PBE+D3(BJ) gives a phosphorus dopant on a sulfur site (next to 2 Nb and 1 W) in WNbS2Se2 in Cm (substituted fraction x = 1/12) an a-axis lattice constant of 12.15 angstrom, a b-axis length of 3.300 angstrom, a lattice parameter c of 5.720 angstrom, a doped-site bond distance d_avg, averaged over the 3 nearest neighbours of 2.430 angstrom and a relative change in mean atomic volume of -0.231 %.
PBE predicts that the (010) surface of Ni3AgZn4 in Cmmm (6.0 Å film) has a work function of 4.48 eV.
PBE+D3 gives a sheet of In3Sb3SeS5Te3 (remark: doubtful) a CBM depth below vacuum of 5.17 eV.
rVV10 predicts that a two-dimensional crystal of SnPbS2 in Amm2 (1-layer-thick film) (remark: doubtful) has a computed smallest direct gap of 1.382 eV.